Within B3LYP-D4/C-PCM, the first transition state in the aqueous oxidation of the Ge-Si bond of Ge(SiH3)F2-SiH3 (a cluster model of SiGe) by peracetic acid (3 further explicit waters, etchant at 1 mol/L, multistep oxidation; at this point: Si-O forms and H transfer) is found to have an interatomic distance r(Ge-Si) for the bond to the departing group of 2.519 Å and an imaginary frequency magnitude of 492 cm^-1. the Σ15 (5-12)[11-2] symmetric tilt grain boundary in bcc W was studied in PBEsol + SOC + Landauer transport (remark: the same calculation in r2SCAN missed its lab check), where its Sharvin-corrected specific resistance equals 1.48 fΩ m², its average reflection probability R equals 54.2 % and its Landauer conductance divided by cross-sectional area equals 0.3659 ×10¹⁵ S/m². Within r²SCAN+rVV10, HfCl₄ on the clean C(100) (2×1) surface, dimers symmetric (molecular adsorption, coverage 0.99 nm⁻²) (remark: this method missed its lab check; a lower magnetic state wasn't used) is found to have a ΔE_ads (negative means binding) of -1.62 eV. Si on the Zr sublattice at the 180° domain boundary on (100) in polar orthorhombic ZrO₂ (Pca2_1, No. 29) (tetragonal mode preserved across the wall, polar layers in registry, charge state 0, defect at (0, 0, 0) in the nonpolar parent cell, one defect per 51 Å² of wall, wall motion with O remaining inside its cation tetrahedron) was studied in r²SCAN+rVV10 (remark: not checked against measurements; depends on the cell's width), where its clean-wall barrier for an equal wall area equals 0.171 eV. Within ωB97X-D3(BJ), the reactant complex of the gas-phase ligand exchange PtF6 + BH3 → PtHF5 + BH2F (triplet) is found to have a length of the Pt–F bond that is cleaved in the reaction of 2.11 Å, a Mayer bond order (MBO) of the Pt–F bond cleaved during the reaction of 0.27, a length of the B–H bond that is cleaved in the reaction of 1.28 Å, a Mayer bond order (MBO) of the B–H bond cleaved during the reaction of 0.68, a platinum–hydrogen distance for the bond that the reaction forms of 3.20 Å and a Mayer bond index of the Pt-H bond that the reaction creates of 0.00. Within RPBE//rev-vdW-DF2, the elementary step H₂O(ads) + Cl(ads) → HCl(ads) + OH(ads) on C54-TiSi₂(111) with Si termination (remark: not checked against measurements) is found to have an energy of reaction with all species adsorbed separately of 0.21 eV. Within HSE06 (relaxed in HSE06), a substitutional chlorine impurity (Cl_O) in low-density (5.53 g cm⁻³) amorphous InGaZnO₄ (O site originally coordinated by two Ga at 1.81 and 1.90 Å and one In at 2.14 Å) (remark: a learned potential made the glass; not checked against measurements; one site in one model; the ion has left its site, so it's more like an interstitial near a neutral vacancy) is found to have a (+1/-1) defect level below the bottom of the conduction band of -0.41 eV. Within scalar-relativistic PBE0, a free pair of neutral iron and lead atoms (lowest electronic state found, relative to the separated-atom limit) (remark: not checked against measurements; lacks spin-orbit coupling, which matters here) is found to have a two-body interaction energy at 1.6 Å separation of 14.42 eV, a two-body interaction energy at 1.8 Å separation of 5.165 eV, a two-body interaction energy at 2 Å separation of 0.927 eV, a two-body interaction energy at 2.2 Å separation of -0.832 eV and a two-body interaction energy at 2.4 Å separation of -1.466 eV. the 180-degree domain wall lying in (010) in ferroelectric Pca21 Hf₀.₅Zr₀.₅O₂ (with the tetragonal pattern reversed and the polar layers in register, which is locally Pbca, cations ordered in planes that alternate along a) was studied in r²SCAN+rVV10, where its avg. Hf bond length, mid-domain equals 2.144 Å, its avg. Zr bond length, mid-domain equals 2.159 Å, its ⟨d(Hf)⟩ at the DW equals 2.142 Å, its ⟨d(Zr)⟩ at the DW equals 2.157 Å, its d_mean(Zr) at the domain-wall-motion transition state equals 2.148 Å and its d_mean(Hf) at the domain-wall-motion transition state equals 2.132 Å. the formation of [MoO₂(H₂PO₄)₂(H₂O)₂] and H₂O from [MoO₂(H₂PO₄)(OH)(H₂O)₂] and H₃PO₄ in aqueous solution (ligand, in any protonation state: phosphate) was studied in r²SCAN-D4/SMD//B3LYP-D4 with no outer waters (remark: not checked against measurements, and ωB97M-V/SMD's mean absolute error on binding constants is 8.1 log units), where its log K value for the reaction at 25 °C equals 1.3. Within r²SCAN on r²SCAN+rVV10 geometries, a t-HfO₂ (110) slab in vacuum (P42/nmc, 6 cation layers) (Miller indices based on a 3.6 × 3.6 × 5.2 Å unit cell, each surface carrying 2 extra O in peroxide form per 26 Å² cell) (remark: not checked against measurements; the bare film was held to its symmetry) is found to have a reaction energy per O added to the bare film as a peroxide from O₂ (negative if favourable) of -0.067 eV. *MoO₂Cl → *MoOCl + *O on Mo(110) predosed with oxygen to 8.0 atoms nm⁻² (1.12 nm² of surface per periodic cell) was studied in harmonic transition-state theory on optB88-vdW//rev-vdW-DF2 (remark: the same calculation in rev-vdW-DF2 missed its lab check on clean surfaces' barriers; the barrier may be too high, as the path starts above the reactants' lowest state; the saddle has no imaginary mode on a rigid slab; the layer rearranges into a higher form than its reference, and a lower one may exist), where its common logarithm of the rate constant of the back reaction in s⁻¹ per site, at 300 °C and unit coverages equals 6.6.